[r2SCAN meta-GGA] orthorhombic Ag2CdGeS4 (space group Pna21), (110)-oriented surface, terminated by S over Ag3GeS: change in distance of the outermost S atoms from the slab midplane on relaxation = 0.32 Å
[r2SCAN meta-GGA] orthorhombic LaIrO3 (space group Pnma), (100)-oriented surface, terminated by 2 O over La: change in distance of the outermost O atoms from the slab midplane on relaxation = -0.11 Å
[r2SCAN+rVV10] orthorhombic In2Te3 (space group Imm2), (010)-oriented surface, terminated by half a layer of Te over Te and In: change in distance of the outermost Te atoms from the slab midplane on relaxation = -0.23 Å
[r2SCAN+rVV10] monoclinic As4Se2S3 (space group C2/c), (11-1)-oriented surface, terminated by Se over As: change in distance of the outermost Se atoms from the slab midplane on relaxation = -0.47 Å